Calculated properties

Formula, Space group, Case, Method, Remark, Result
tetragonal intermetallic TaMo7, "P4/mmm, No. 123", "neutral Mo vacancy (VMo) (site 3 of 4), 32-site supercell", r²SCAN, -, density of states within about 0.4 eV of the Fermi level 0.597 states/eV per atom
TiW2NbSe8, P-6m2, "neutral W vacancy, 36-atom cell", GFN1-xTB (tight binding), doubtful: it relaxed to a cell whose proportions differ from the given one's by over 8%, density of states within about 0.4 eV of the Fermi level 0.780 states/eV per atom
orthorhombic Ga2AlP2As, "Pmm2, No. 25", -, GW (G₀W₀@r2SCAN), -, calculated widest gap near the Fermi level 1.927 eV; calculated gap between filled and empty levels 1.927 eV
hexagonal Pd6Ge2As (10-10) surface, "P-62m, No. 189", film 11.9 angstroms in thickness, HSE03, doubtful: it includes the strain energy of another functional's geometry, surface energy 1.32 J/m2
hexagonal intermetallic Zr3PtNi2Zn3 (10-10) surface, "P-62m, No. 189", film 18.0 angstroms in thickness, GGA-PBEsol, -, work function 3.83 eV
trigonal AcCuTeO6 (11-20) surface, "P312, No. 149", film 10.4 angstroms in thickness, GGA-PBEsol, -, electron affinity 6.16 eV
SnPtO4 (tin platinum oxide), -, "neutral Sn vacancy (VSn) in a sheet, 36-site supercell", GGA-PBEsol, doubtful, work function 7.34 eV
TiV2Se6, -, sheet, r²SCAN, doubtful, work function 5.25 eV
tetragonal YC2, -, "substitutional W on the Y site (WY), 1/16 substitution", GGA-PBEsol, -, substitution energy 4.15 eV
orthorhombic intermetallic NiAg5Au2In16, "I222, No. 23", -, SevenNet-l3i5 (machine-learned potential), -, highest zone-centre vibration of the computed cell 124.4 cm⁻¹; energy of mixing from Ag3AuIn8 and Ni3AuIn8 in the Ibam structure 0.318 meV/atom
tetragonal Pd12InSb3 (palladium indium antimonide), "P4/mmm, No. 123", "substitutional Si on the Sb site (SiSb) (site 1 of 2), 1/6 substitution", GGA-PBEsol, -, density of states within about 0.4 eV of the Fermi level 0.397 states/eV per atom
monoclinic Sc5TiAs6 (scandium titanium arsenide), "C2/m, No. 12", "(010) surface, film 17.0 angstroms in thickness", HSE, -, work function 3.67 eV
orthorhombic intermetallic CoNi2RuCu3, "Imm2, No. 44", -, r²SCAN, -, calculated band gap 0.00 eV
inverse Heusler Fe2CoSi, "F-43m, No. 216", -, LDA, -, density of states within about 0.4 eV of the Fermi level 0.757 states/eV per atom; spin polarisation near the Fermi level -14.74 %; largest spin moment on one atom 2.498 μB
monoclinic Sc3Ni7B2 (scandium nickel boride), "C2/m, No. 12", -, PBEsol+DMFT, -, largest lasting moment of a d shell in the paramagnet 0.091 μB; largest instantaneous moment of a d shell 1.038 μB
orthorhombic Al3B2As5, "Imm2, No. 44", -, PET-OMat-S+D3(BJ) (machine-learned potential), without LO-TO splitting, top optical phonon 609 cm-1